Computed values

InF3(01-12), ligand transfer F* + TiCl4 → Cl* + TiFCl3, which hands Cl to a top In atom (originally bonded to 6 F; already with 2 Cl in place of as many F), A = 1.17 nm² per surface cell; HSE06-D3(BJ)//r2SCAN+rVV10 (remark: not checked against measurements); reactant adsorption energy before reaction (negative means binding) -1.80 eV
bare rutile TiO2(110), etch step *TiCl + HCl(g) → *TiCl-Cl + H (on 1 O) (HCl splitting its H-Cl bond; once the site has reacted with 1 HCl), 1.15 nm² cell; RPBE//r2SCAN+rVV10 (remark: not checked against measurements; sensitive to the slab's thickness); reactant adsorption energy before reaction (negative means binding) 0.07 eV
clean GaAs(001)-c(4×4)β, reaction SbH3(g) → SbH2* + H* (dissociative adsorption) at the two atoms of one dimer (bare As and bare As), the dimer is the middle one of its block, 1.28 nm² cell; RPBE//r2SCAN+rVV10 (remark: not checked against measurements); reactant adsorption energy (negative if bound) 0.15 eV
α-cristobalite SiO2(101) at a hydroxyl coverage of 4.9 nm⁻² (one OH per silanol Si), reaction In-O-H* + SiMe3(NMe2) → In-O-SiMe3* + HNMe2 (next cycle's ligand exchange; following O-H* + InMe3 → O-InMe2* + CH4 and then O-InMe2* + H2O → O-InMe(OH)* + CH4 and then O-InMe(OH)* + H2O → O-In(OH)2* + CH4; the grafted In is bonded to one O and one OH of the surface), lateral cell size 1.63 nm²; RPBE//r2SCAN+rVV10 (remark: not checked against measurements; the starting surface has a lower form); E_ads before reaction (negative = bound) 0.16 eV; energy of the separated products relative to the separated reactants -0.61 eV; energy of the separated products relative to the separated reactants for the best site identified -0.50 eV; reaction energy ΔE from non-interacting reactants to adsorbed products, desorption not included -0.88 eV; gaseous product desorption energy 0.27 eV